* La2IrPd (space group Amm2, no. 38), (010)-oriented surface, 7.9 Å slab: mBEEF (remark: doubtful: it includes the strain energy of another functional's geometry) surface energy 0.9 J/m²
* Sc3RuPt2 (space group P4/mmm, no. 123), neutral vacancy on the Sc sublattice (V_Sc) (14-fold site), 24-atom supercell: r2SCAN (remark: doubtful) density of states within about 0.4 eV of the Fermi level 0.349 states/eV per atom